At the r2SCAN+U level, the (02-3) surface of Nd8Cr7RuO24 (#2) shows a specific surface energy of 1.6 J/m2.
At the r2SCAN meta-GGA level, the (010) surface of TlCuHfSe3 (#63) (remark: may be polar) shows a specific surface energy of 0.5 J/m2.
According to r2SCAN+rVV10, the (011) surface of CsHg4Ga5Se12 (#1) has a specific surface energy of 0.5 J/m2.
At the r2SCAN meta-GGA level, the (100) surface of Mg6Ni (#63) (treated as non-magnetic) shows a specific surface energy of 0.9 J/m2.
According to r2SCAN meta-GGA, the (01-11) surface of Ag3In2 (#164) has a specific surface energy of 0.8 J/m2.
According to r2SCAN+rVV10, the (2-1-16) surface of CuPaF6 (#148) has a specific surface energy of 0.3 J/m2.
According to r2SCAN meta-GGA, the (331) surface of Bi2Os2O7 (#227) has a specific surface energy of 0.9 J/m2.
At the r2SCAN meta-GGA level, the (100) surface of Ag2CdGeTe3Se (#1) shows a specific surface energy of 0.3 J/m2.
At the r2SCAN meta-GGA level, the (100) surface of Al2CS (#33) shows a specific surface energy of 1.5 J/m2.
According to r2SCAN+rVV10, the (11-20) surface of Sc3RhAl3Ge2 (#189) has a specific surface energy of 1.6 J/m2.
According to r2SCAN meta-GGA, the (011) surface of Hf7SnO16 (#1) has a specific surface energy of 1.3 J/m2.
According to r2SCAN meta-GGA, the (001) surface of Ag2CdSnSe3S (#8) (remark: may be polar) has a specific surface energy of 0.8 J/m2.
According to r2SCAN meta-GGA, the (11-20) surface of BaSr2In6O12 (#174) has a specific surface energy of 1.0 J/m2.
At the r2SCAN+rVV10 level, the (102) surface of TiSe3 (P21/m) shows a specific surface energy of 0.3 J/m2.
According to r2SCAN+rVV10, the (100) surface of SnSb4Se8 (#216) has a specific surface energy of 0.2 J/m2.
According to DFT (PBEsol), the (101) surface of ZrFeP (#62) (treated as non-magnetic) has a specific surface energy of 2.2 J/m2.
At the r2SCAN meta-GGA level, the (101) surface of Cd15Be8ZrO24 (#1) shows a specific surface energy of 0.8 J/m2.
According to r2SCAN+rVV10, the (011) surface of BaSnS3 (#62) (different surface termination) has a specific surface energy of 0.6 J/m2.
At the r2SCAN meta-GGA level, the (101) surface of Fe3Ni2 (#139) shows a specific surface energy of 2.6 J/m2.
According to r2SCAN meta-GGA, the (10-16) surface of 4H-SiC (remark: may be polar) has a specific surface energy of 3.5 J/m2. Experimentally, SiC (phase not stated) has a mean surface energy of 2.8 J/m² (ceramic).
At the r2SCAN meta-GGA level, the (114) surface of ScMn2Al5 (#139) shows a specific surface energy of 1.5 J/m2.
According to r2SCAN meta-GGA, the (010) surface of Y3Pt2Ga9 (#71) has a specific surface energy of 1.2 J/m2.
At the r2SCAN meta-GGA level, the (121) surface of Ta2Ir3B5 (#44) shows a specific surface energy of 2.7 J/m2.
At the r2SCAN meta-GGA level, the (001) surface of CaCu2V2O8 (#14) shows a specific surface energy of 0.5 J/m2.
At the r2SCAN+rVV10 level, the (02-21) surface of In4SnSe8 (R3m) shows a specific surface energy of 0.4 J/m2.
According to r2SCAN meta-GGA, the (105) surface of AcHf2N3 (#71) has a specific surface energy of 1.4 J/m2.
At the DFT-LDA level, the (100) surface of TiNb7 (#139) shows a specific surface energy of 2.3 J/m2.
At the r2SCAN meta-GGA level, the (10-11) surface of NiCu15 (P-6m2) (no spin) shows a specific surface energy of 1.7 J/m2.
At the r2SCAN meta-GGA level, the (103) surface of Ti2Ge (Pnma) shows a specific surface energy of 2.0 J/m2.
According to r2SCAN+D4, the (10-2) surface of AgBi2F12 (#2) has a specific surface energy of 0.2 J/m2.
According to r2SCAN meta-GGA, the (112) surface of HfTiSb (#139) has a specific surface energy of 1.4 J/m2.
According to r2SCAN+rVV10, the (011) surface of KTlS (#11) has a specific surface energy of 0.3 J/m2.